Calculated properties

Mn2Ge (Fm-3m) by r2SCAN -> E_form -0.1 eV per atom